First-principles data

PET-MAD corrected by r2SCAN+U, by classical dynamics gives BaPbSnF6 (space group P4/nmm) (element: F, temperature: 800, vacancies: 0) a log₁₀ F tracer diffusivity (or upper bound) in the defect-free crystal at 800 K from MD with a DFT-corrected potential of -5.46 cm²/s and a log₁₀ of the 800 K F ionic conductivity σ (defect-free lattice, may be an upper limit) of -0.16 log₁₀ of S/cm.
DFT (r2SCAN) predicts that Au2Al3Pb (space group P-3m1) has a B_0 of 68 GPa.
DFT (r2SCAN) gives BaRuO4 (space group I41/a, tetragonal) a B_0 of 64 GPa.
DFT (r2SCAN) gives Ti5TaPd8 (space group P4/mmm, tetragonal) a cell volume per atom of 15.6 Å^3/atom.